DFT results

LaZnPO [R$\bar{3}$m] was studied in PET-OMat-S (machine-learned potential), where its V/N equals 18.7 A^3/atom.
Within MEAM (force field), Mn$_{3}$Fe$_{5}$ [R32] is found to have a lowest optical phonon frequency at Γ (imaginary shown as negative) of 118.3 cm-1.
Ta$_{5}$Rh [P4/mmm] (-1% biaxial strain in the (001) plane) was studied in DFT-r2SCAN, where its ε$_{⊥}$ (normal to the (001) plane) equals 1.210 %.
KCuSe [P$\bar{6}$m2] was studied in DFT-HSE06, where its calculated E$_{g}$ equals 1.24 eV.